Calculations on germanium at the sulfur position in InS (indium(II) sulfide) (No. 58) (substitution level 1/16) with PET-OMat-S (machine-learned potential) yield an energy of substitution of 2.19 eV.

Calculations on a neutral missing silver atom (4-fold site) in Ba2MgAg3Zn4 (No. 115) (30-atom cell, μi = μi(pure element)) with PET-OMAD-S (machine-learned potential) yield a defect formation energy of 1.06 eV.

With BEEF-vdW, we obtain for a neutral nickel-on-silver antisite defect (site 7 of 8) in NiAg8In5 (No. 6) (28-atom cell, μi = μi(pure element)) (remark: doubtful: it includes the strain energy of another functional's geometry) a defect formation energy of -0.02 eV.

Calculations on an ordered Cd0.25Zn0.75Se0.75Te0.25(11-20) slab (No. 156) (t_film = 10.3 Å) with LDA yield a theoretical Eg (direct) of 1.226 eV.

Calculations on the (100) surface of GdAu2Si2 (I4/mmm) (8.5 Å film) with HSE06 yield a theoretical VBM–CBM gap of 0.00 eV.

Calculations on Na4In4AsP3 (P1) with r2SCANh (remark: doubtful: it includes the strain energy of another functional's geometry) yield an excess enthalpy over a mechanical mixture of C2/m NaInP and C2/m NaInAs of 1.017 meV per atom.

Calculations on a sheet of W2STe3 (Pm) (1 layer) with rev-vdW-DF2 yield a ΔHf of -0.20 eV atom⁻¹.

Calculations on bismuth at the silicon position in CuSiO3 (copper(II) metasilicate) (No. 51) (substitution level 1/6) with r2SCAN+rVV10 (remark: not the ground state; doubtful: two programs disagree under rVV10) yield a total spin magnetic moment of the cell of 5 μB.

Calculations on Ba2Sr2RhAu (No. 115) with r²SCAN (remark: doubtful: the cell and its end members may not have kept one structure) yield an excess enthalpy over a mechanical mixture of P4/mmm Sr4RhAu and P4/mmm Ba4RhAu of 8.287 meV per atom.

Calculations on palladium at the platinum position in PtIn6 (No. 123) (substitution level 1/4) with HSE06 yield an energy of substitution of 0.12 eV.

With r²SCAN, we obtain for a neutral missing selenium atom (site 1 of 2) in K2Cu3Se4O12 (No. 2) (periodic cell with 42 atoms) an average outward relaxation of the first-neighbor shell around the defect of -0.603 Å and a maximum atomic displacement in the host lattice of 1.379 Å.

Calculations on In3PAs2 (Pm) with r²SCAN yield an a of 7.401 Å, a lattice parameter b of 4.271 Å and a unit cell dimension c of 10.46 Å.